Simulation summary

Formula  Method  Remark  Reaction energy at infinite separation of the adsorbed species [eV]
dissociation of CH3NH* into CH3N* and H* on N-terminated ε-TaN(10-11)  r²SCAN+rVV10//rev-vdW-DF2  not checked against measurements  -0.75